When a stepped Cu(100) surface with a single Sb adatom at a close-packed step is calculated with transition-state theory on r2SCAN+rVV10 (remark: this method missed its lab check on barriers), the terrace hopping rate per path at 25 °C is 5.6 s⁻¹, the terrace hopping rate per path at 100 °C is 1200 s⁻¹, the terrace hopping rate per path at 250 °C is 570000 s⁻¹ and the terrace hopping rate per path at 400 °C is 1.7e+07 s⁻¹.
When an isolated Bi adatom at the A-type step (square microfacet) of Zn(0001) is calculated with transition-state theory on r2SCAN+rVV10 (remark: this method missed its lab check on barriers; only a scale, as the barrier is under 3 kT), the terrace hopping rate per path at 250 °C is 1.5e+11 s⁻¹ and the terrace hopping rate per path at 400 °C is 2.5e+11 s⁻¹.
When a single In adatom at an A step (with a square microfacet) of Ir(111) is calculated with transition-state theory on r2SCAN+rVV10 (remark: this method missed its lab check on barriers; only a scale, as the barrier is under 3 kT), the terrace hopping rate per path at 25 °C is 6.4e+10 s⁻¹, the terrace hopping rate per path at 100 °C is 1.1e+11 s⁻¹, the terrace hopping rate per path at 250 °C is 2.1e+11 s⁻¹ and the terrace hopping rate per path at 400 °C is 3e+11 s⁻¹.
When a single Ir adatom at an A step (with a square microfacet) of fcc Co(111) is calculated with transition-state theory on RPBE (remark: the same calculation in r2SCAN+rVV10 missed its lab check on barriers), the terrace hopping rate per path at 25 °C is 2.5e+10 s⁻¹ and the terrace hopping rate per path at 100 °C is 6e+10 s⁻¹.
We ran transition-state theory on r2SCAN+rVV10 with PBEsol's prefactor on an isolated Al adatom at the B-type step (triangular microfacet) on Hf(0001) (remark: this method missed its lab check on barriers; the slab's magnetism may be an artefact) and found that its terrace hopping rate per path at 25 °C is 1e+08 s⁻¹, its terrace hopping rate per path at 100 °C is 9.1e+08 s⁻¹, its terrace hopping rate per path at 250 °C is 1.1e+10 s⁻¹ and its terrace hopping rate per path at 400 °C is 4.3e+10 s⁻¹.
We ran transition-state theory on RPBE with PBEsol's prefactor on a single Nb adatom at a B step (with a triangular microfacet) of Rh(111) (remark: the same calculation in r2SCAN+rVV10 missed its lab check on barriers; the adatom is metastable, as it's lower once it enters or rearranges the surface) and found that its terrace hopping rate per path at 25 °C is 2.5e+06 s⁻¹, its terrace hopping rate per path at 100 °C is 4.1e+07 s⁻¹, its terrace hopping rate per path at 250 °C is 1e+09 s⁻¹ and its terrace hopping rate per path at 400 °C is 5.9e+09 s⁻¹.
When an isolated Ir adatom at the B-type step (triangular microfacet) on Pt(111) is calculated with transition-state theory on RPBE with PBEsol's prefactor (remark: the same calculation in r2SCAN+rVV10 missed its lab check on barriers; functionals disagree on its spin), the terrace hopping rate per path at 25 °C is 2.9e+07 s⁻¹, the terrace hopping rate per path at 100 °C is 2.8e+08 s⁻¹, the terrace hopping rate per path at 250 °C is 3.8e+09 s⁻¹ and the terrace hopping rate per path at 400 °C is 1.6e+10 s⁻¹.
We ran transition-state theory on RPBE with r2SCAN+rVV10's prefactor on a single Cu adatom at a B step (with a triangular microfacet) of Os(0001) (remark: the same calculation in r2SCAN+rVV10 missed its lab check on barriers) and found that its terrace hopping rate per path at 25 °C is 1.1e+10 s⁻¹, its terrace hopping rate per path at 100 °C is 3.3e+10 s⁻¹ and its terrace hopping rate per path at 250 °C is 1.1e+11 s⁻¹.
When an isolated Ag adatom at the A-type step (square microfacet) of Re(0001) is calculated with transition-state theory on r2SCAN+rVV10 (remark: this method missed its lab check on barriers), the terrace hopping rate per path at 25 °C is 1.9e+10 s⁻¹ and the terrace hopping rate per path at 100 °C is 4.5e+10 s⁻¹.
We ran transition-state theory on r2SCAN+rVV10 with PBEsol's prefactor on a single Ru adatom at an A step (with a square microfacet), with Sb in every third site of its edge, of Ru(0001) (remark: this method missed its lab check on barriers; the adatom is metastable, as it's lower once it enters or rearranges the surface; the program warned about an electronic state; functionals disagree on its spin; the slab's magnetism may be an artefact; the added element's arrangement is assumed) and found that its terrace hopping rate per path at 25 °C is 32000 s⁻¹, its terrace hopping rate per path at 100 °C is 1.3e+06 s⁻¹ and its terrace hopping rate per path at 250 °C is 8.7e+07 s⁻¹.